## ZnTiV(PO4)3 (space group #9)
r²SCAN+U results
C44: 60.9 GPa
C55: 49.0 GPa
C66: 41.8 GPa
C15: -6.6 GPa
C25: 6.8 GPa
C35: 25.8 GPa

## Co3RuGa4 (space group Pmmm)
DFT (r2SCAN) results
normalized volume derivative of the magnetic moment, (V/M)(dM/dV): 4.41
bulk modulus: 178 GPa

## NaBaBS3 (space group #12)
hybrid DFT (HSE06) results
calculated smallest direct band-gap energy E_g,dir: 3.48 eV
calculated E_g (with SOC): 3.25 eV

## C7H5MnNO5 (space group P21/c)
r²SCAN+rVV10 results
effective mass of conduction electrons along a direction inclined 2° to the reciprocal lattice vector a*: 6.2 mₑ
electron effective mass at 2° from the c axis: 9.8 mₑ